Simulation summary

Formula; Symmetry; System; Functional; Result
CaCoTeO5(110) surface; C2/c; 10.1 Å thick film; PBEsol; highest spin moment of any atom 2.393 μB
AuCu3Sn2Bi2; P3m1; -; rev-vdW-DF2; density of states N(E) averaged over approximately E_F ± 0.4 eV 0.402 states/eV per atom
MgLaIr2Ge2; P-3m1; Ca substituting for La, 1 in 6; HSEsol; density of states N(E) averaged over approximately E_F ± 0.4 eV 0.358 states/eV per atom
Sc4FeRh3; I4/mmm; neutral Rh vacancy (site 1 of 2), 32-atom cell; r²SCAN; "average outward displacement of the defect's nearest neighbors -0.015 Å; largest displacement of a host atom 0.040 Å"